Calculated properties

| Compound | System | Method | Remark | Result | measured |
|---|---|---|---|---|---|
| Lu/InAlP₂(110) | - | r2SCAN with HSE06 band edges | this method failed a lab check: a barrier's change between two contacts on one III–V crystal; this method failed a lab check: a barrier's change between two nitrides or other such compounds on Si or Ge | n-type SBH 0.81 eV; p-type SBH 1.42 eV | - |
| α-W(100)/CaCl₂(010) contact | - | r2SCAN+rVV10 with HSE06 band edges | this method failed a lab check: a barrier's change between two metals on one substrate | n-type SBH 2.44 eV; p-type SBH 4.60 eV | - |
| As_Si substitutional impurity at the ZrSi₂(010)∥Si(001) interface | 1.69·10¹⁴ at./cm² | r²SCAN | an idealized interface; this method failed its lab check | electron barrier height 0.19 eV; SBH for holes 0.59 eV | - |
| Fm-3m Cu(111) on P63/m Si3N4(0001) | - | r2SCAN+rVV10 with HSE06 band edges | this method failed a lab check: a barrier's change between two metals on one substrate | n-type SBH 4.22 eV; p-type SBH 1.57 eV | - |
| Ni₃Sn₄/AlP(001) | - | r2SCAN with HSE06 band edges | this method failed its lab check | n-type SBH 0.90 eV; p-type SBH 1.35 eV | - |
| RuZn₃/AlN(000-1) | - | r2SCAN with HSE06 band edges | this method failed its lab check | n-type SBH 3.35 eV; p-type SBH 2.26 eV | - |
| CoSn₂/ZnO(000-1) | - | r2SCAN with HSE06 band edges | this method failed its lab check | n-type SBH 0.22 eV; p-type SBH 2.28 eV | - |
| Cu(110)/1L MoTe₂ junction | - | r2SCAN+rVV10 with HSE06 band edges | this method failed a lab check: a barrier's change between two contacts, against spectra | n-type SBH 0.492 eV; p-type SBH 0.884 eV | - |
| Ti₂AlC/Ga₂AsP(110) | - | r2SCAN with HSE06 band edges | this method failed a lab check: a barrier's change between two contacts on one III–V crystal; this method failed a lab check: a barrier's change between two nitrides or other such compounds on Si or Ge | n-type SBH 0.80 eV; p-type SBH 1.01 eV | - |
| 1T-TaSe₂/1L h-BN junction | - | r2SCAN+rVV10 with HSE06 band edges | - | n-type SBH 3.80 eV; p-type SBH 1.82 eV | - |
| HfRh₃/Ge(001) | - | r2SCAN with HSE06 band edges | this method failed its lab check | n-type SBH 0.61 eV; p-type SBH 0.04 eV | - |
| Sb(0001) on ThO2(110) (fluorite structure) | - | r2SCAN+rVV10 with HSE06 band edges | - | n-type SBH 4.78 eV | - |
| β-MoTe₂(001)/CdTe(110) contact | - | r2SCAN+rVV10 with HSE06 band edges | this method failed a lab check: a barrier's change between two metals on one substrate | n-type SBH 0.53 eV; p-type SBH 0.76 eV | the interface of MoTe2 with CdTe (zincblende): valence band offset 0.03 eV (MoTe2's edge is the higher, textured CdTe(111) film on MoTe2(0001), photoemission) |
| TaC/CdZnTe₂(001) | - | r2SCAN with HSE06 band edges | this method failed a lab check: a barrier's change between two contacts on one III–V crystal; this method failed a lab check: a barrier's change between two nitrides or other such compounds on Si or Ge | n-type SBH -0.02 eV; p-type SBH 1.49 eV | - |
| PtSn4 on GaN(0001) | - | r2SCAN with HSE06 band edges | this method failed its lab check | n-type SBH 1.03 eV; p-type SBH 2.12 eV | - |
| TiIr₃/ZnS(110) | - | r2SCAN with HSE06 band edges | this method failed its lab check | n-type SBH 1.45 eV; p-type SBH 1.91 eV | - |
| I4/mcm W5Si3(110) on P3221 SiO2(01-11) | - | r2SCAN+rVV10 with HSE06 band edges | this method failed a lab check: a barrier's change between two metals on one substrate | n-type SBH 4.25 eV; p-type SBH 3.61 eV | - |
| PdCoO₂(01-12)/GaAs(110) contact | - | r2SCAN+rVV10 with HSE06 band edges | this method failed a lab check: a barrier's change between two metals on one substrate | n-type SBH 0.73 eV; p-type SBH 0.58 eV | - |
| VRh₃/6H-SiC(0001) | - | r2SCAN with HSE06 band edges | this method failed its lab check | n-type SBH 1.63 eV; p-type SBH 1.28 eV | - |
| Ta₂AlC/Si(001) | - | r2SCAN with HSE06 band edges | this method failed its lab check | n-type SBH 0.22 eV; p-type SBH 0.90 eV | - |
| Sn(100)/MgWO₄(−111) stack | - | r2SCAN+rVV10 with HSE06 band edges | - | n-type SBH 0.47 eV | - |
| P4/mmm PdHg(101) on C2/c ZrMo2O8(20-1) | - | r2SCAN+rVV10 with HSE06 band edges | this method failed a lab check: a barrier's change between two metals on one substrate | n-type SBH 0.34 eV; p-type SBH 3.99 eV | - |
| Imm2 Cu2GeTe3(010) on I41/amd ZrSiO4(100) | - | r2SCAN+rVV10 with HSE06 band edges | this method failed a lab check: a barrier's change between two metals on one substrate | n-type SBH 2.57 eV; p-type SBH 3.92 eV | - |
| WSi₂/O-terminated diamond(001) | - | r2SCAN with HSE06 band edges | this method failed its lab check | n-type SBH 3.88 eV; p-type SBH 1.42 eV | - |
| ScAs/diamond(110) | - | r2SCAN with HSE06 band edges | this method failed its lab check | n-type SBH 4.15 eV; p-type SBH 1.15 eV | - |
| I41md TaAs(101) on F-43m InAs(110) | - | r2SCAN+rVV10 with HSE06 band edges | this method failed a lab check: a barrier's change between two metals on one substrate | n-type SBH -0.38 eV; p-type SBH 0.67 eV | - |
| Ni₂In/AlN(0001) | - | r2SCAN with HSE06 band edges | this method failed its lab check | n-type SBH 2.54 eV; p-type SBH 3.07 eV | - |
| hexagonal NbN(10-11)/BaCu₂S₂(100) contact | - | r2SCAN+rVV10 with HSE06 band edges | this method failed a lab check: a barrier's change between two metals on one substrate | n-type SBH 0.94 eV; p-type SBH 1.09 eV | - |
| ScIr/c-BN(001) | - | r2SCAN with HSE06 band edges | this method failed its lab check | n-type SBH 3.25 eV; p-type SBH 2.53 eV | - |
| Pt₂Si(101)/V₂O₅(001) contact | - | r2SCAN+rVV10 with HSE06 band edges | this method failed a lab check: a barrier's change between two metals on one substrate | n-type SBH 0.33 eV; p-type SBH 2.50 eV | - |
| Co(0001)/NaCl(001) stack | - | r2SCAN+rVV10 with HSE06 band edges | - | n-type SBH 2.87 eV | - |
| TiAl₃(112)/RhF₃(01-12) contact | - | r2SCAN+rVV10 with HSE06 band edges | this method failed a lab check: a barrier's change between two metals on one substrate | n-type SBH 1.24 eV; p-type SBH 1.97 eV | - |